## amorphous Al2O3 with 7.2 OH per nm², MoO2Cl2 adsorbed on a full inhibitor layer of butyltrihydroxysilane (bound by Si(nBu)(OH)3 + OH* → SiC4H11O3* + H2O; 3.6 per nm²), less one molecule per cell,, 1.11 nm² cell
r2SCAN+rVV10 results
remark: not checked against measurements; one patch of a glass that a learned potential made; the reference layer relaxed to a lower form; the slab has a lower form
adsorption energy for molecular (undissociated) adsorption, negative if favourable: -0.95 eV

## tetragonal Hf0.5Zr0.5O2 (P42/nmc) whose cation sites are 3.12% La and 3.12% Al and whose O sites are 1.56% vacant for charge compensation, no applied stress, one SQS realization with cell contents Hf15Zr15LaAlO63
r2SCAN+rVV10 results
remark: the tetragonal cell is distorted, and is tetragonal only on average; the cell is held, and may deform if free
effective frequency of the polar lattice vibrations: 235 cm-1